ScPd5Sn (P4/mmm) | r2SCAN meta-GGA | reflectance dip wavelength 460 nm | R at the reflectance dip 56 %
K2AcUSe4 (P2/m) | r²SCAN+rVV10 | U magnetic moment 2.69 Bohr magnetons
Ti3VC3 (Cmcm) | r2SCAN meta-GGA (remark: metallic, and in good metals electrons carry most of the heat) | B/G ratio 1.48 | longitudinal sound velocity 9.11 km s⁻¹ | v_t 5.43 km s⁻¹ | mean sound velocity v_m 6.01 km s⁻¹ | θ_D 801 K | κ_ph,min 2.2 W/m-K
Sc3Rh5B2 (P4/mbm) | r2SCAN meta-GGA | L* value 73 | CIE 1976 a* coordinate 3 | CIELAB b* (+ yellow, − blue) 7 | chroma C* 7
SrRh2Ga9 (P6/mmm) | r2SCAN meta-GGA | incompressibility 84 GPa
Bi12CrO20 (I23) | r²SCAN+U | depth of the opposite-spin VBM below the overall VBM 1.26 eV | energy of the other spin channel's band edge above the conduction band minimum 0.04 eV
Y5SbS4 (Immm) | r2SCAN meta-GGA | reflectance dip wavelength 480 nm | R at the reflectance dip 14 %
Y2RhGe (P2_1/m) | r2SCAN meta-GGA | modulus of elasticity in shear 29.9 GPa | Young's modulus (Y) 80.7 GPa | Poisson coefficient 0.35 | crystallographic density D_x 6.57 g/cm3 | modulus of hydrostatic compression 88.5 GPa | universal anisotropy index A^U 0.89
SrSbAs (Cmm2), 121Sb Mössbauer resonance | r²SCAN+rVV10 | average isomer shift relative to InSb -1.27 mm/s
CuPd2Se2 (Ibam) | r2SCAN meta-GGA | orbital-resolved DOS at E_F for Cu 3d (eV⁻¹ per Cu atom) 0.28 | orbital-resolved DOS at E_F for Pd 4d (eV⁻¹ per Pd atom) 0.86 | orbital-resolved DOS at E_F for Se 4p (eV⁻¹ per Se atom) 0.89
Sr5Cu3 (I4/mcm) | r2SCAN meta-GGA | orbital-resolved DOS at E_F for Sr 4d (eV⁻¹ per Sr atom) 0.57 | orbital-resolved DOS at E_F for Cu 3d (eV⁻¹ per Cu atom) 0.046
ZnGa2Al2 (Ibam) | r2SCAN meta-GGA | interband imaginary permittivity ε″ at 3 eV 12 | interband imaginary permittivity ε″ at 5 eV 2.5
K4Os2O9 (C2) | r2SCAN meta-GGA | calculated electronic band gap 0.5 eV
RbMn2Br6 (C2/m) | r²SCAN+U+rVV10 | NN Mn–Br separation 2.48 angstrom | NN Rb–Br separation 3.39 angstrom
In3Ga2F9 (R-3c) | r2SCAN meta-GGA | r²SCAN bandgap excluding SOC 3.62 eV
HfZrTiPd4As4 (Pm) | r2SCAN meta-GGA | incompressibility 137 GPa